Calculations on MgHgO₂ (No. 166) with PBEsol+D3(BJ) yield a heat of formation of -1.67 eV per atom.

With r2SCAN+D3(BJ)-ATM+SOC, we obtain for Ti₃HfC₃N (No. 38) a heat of formation of -1.31 eV per atom.

Calculations on Sc₃Hf₂AlRh₆ (No. 71) with optB88-vdW (remark: doubtful: it includes the strain energy of another functional's geometry) yield a heat of formation of -1.01 eV per atom.

With vdW-DF-C09, we obtain for SrZr₂Pt₂ (No. 139) (remark: doubtful: it includes the strain energy of another functional's geometry) a heat of formation of -0.81 eV per atom.